| Crystal | Symmetry | System | Theory | Remark | Result | observed |
|---|---|---|---|---|---|---|
| TiIrPtAu | Pmmm, No. 47 | lattice fixed to that of TiIrPtNi | DFT (PBEsol) | - | mean density of states in a window of roughly ±0.2 eV centred on E_F 0.393 states/eV per atom; average band velocity magnitude at E_F 3.055 10⁵ m/s | - |
| Fe2RuIn3 | P4/mmm | - | HSEsol | doubtful: the cell isn't fully relaxed | theoretical VBM–CBM gap 0.00 eV | - |
| SiH4 | I-43m | - | HSE06+D3 | doubtful: two programs disagree under rev-vdW-DF2 | V/N 14.1 Å3/atom | - |
| HfZrSeTe3 | Cm, No. 8 | - | r2SCAN+D3(BJ) | - | unit-cell parameter a 14.97 angstrom; unit cell dimension b 3.927 angstrom; lattice constant c 6.799 angstrom; volumetric mass density 6.819 g/cm3; mean NN distance 2.774 angstrom; average distance from Zr to its 6 nearest neighbors 2.836 angstrom | - |
| Mg2SnGeP4 | I-4 | - | DFT-LDA | - | direction-averaged optical dielectric constant 9.667; n_∞ (orientational average) 3.109 | - |
| Rb3BAs2 | C2/c, No. 15 | [001], [010] shear strain component = +5.4% | DFT-LDA | - | theoretical VBM–CBM gap 1.35 eV | - |
| Ag2Al | Cmmm, No. 65 | - | DFT (PBEsol) | - | V/N 16.1 Å3/atom | - |
| Sr2LaNbO6 | R-3, No. 148 | - | RS-DDH | - | theoretical VBM–CBM gap 5.38 eV | - |
| CoPt2Pd2 | I4mm, No. 107 | - | rev-vdW-DF2 | - | net magnetization 0.58 μB per atom | - |
| MgTiCuZn | F-43m, No. 216 | - | DFT (PBEsol) | - | C44 89.04 GPa; isotropic Poisson ratio (VRH) 0.269; polycrystalline longitudinal sound velocity 5.629 km/s; transverse sound velocity v_t of the polycrystalline aggregate 3.166 km/s; θ_D^el 426.9 K | - |
| zinc-blende beryllium telluride | - | - | GLLB-SC | - | theoretical VBM–CBM gap 3.18 eV | band gap 2.8 eV (zinc blende, 300 K, indirect, optical reflection) |
| AgCd2GaTe4 | I-42m | +1% biaxial strain in the (001) plane, other dimensions held | PET-OMAD-S (machine-learned potential) | - | energy relative to the unstrained structure 1.858 meV atom⁻¹; direction-averaged in-plane stress σ_ip (positive for tension) 0.900 GPa | - |